## TaNbSn2S4Se4 in #2
r2SCAN+D3(BJ) results
remark: doubtful: the cell and its end members may not have kept one structure
mixing enthalpy with respect to C2/m NbSnS2Se2 and C2/m TaSnS2Se2: -1.478 meV/atom